Calculations on the (11-20) face of silver copper fluoride (AgCuF₆) [R-3, rhombohedral] (film 5.2 angstroms in thickness) with r²SCAN yield a VBM depth below vacuum of 9.33 eV.

With r²SCAN, we obtain for the (10-11) surface of BaZn2Bi2 [P-3m1] (3.6 Å film) a VBM depth below vacuum of 4.00 eV.

With HSE06, we obtain for O4 Se1 Sr1 (001) [P2₁/c, monoclinic] (film 3.5 angstroms in thickness) a VBM depth below vacuum of 8.32 eV.

Calculations on the (11-20) surface of RbAlSbH [R3m] (8.7 Å film) with LDA yield a VBM depth below vacuum of 3.87 eV.